Computed values

[DFT (PBEsol)] HgIn4P4Te (R3m): volume = 26.9 Å³ per atom